Computed values

Task: estimate the PBEsol ΔSCF on r2SCAN+rVV10 geometries result for a C atom (in C2H6Al; bonded to 3 H and Al; one of 2 alike) of the adsorbed product of the step O-H* + AlMe3 → O-AlMe2* + CH4 on (0001) surface of α-quartz (SiO2) with 9.7 geminal silanol groups per nm² (adsorbed at an areal density of 0.70/nm²) (remark: not checked against measurements; the product may have lower forms).
Answer: core-level C 1s binding-energy shift (relative to C bonded to 3 H and Al in gaseous AlMe3) -0.88 eV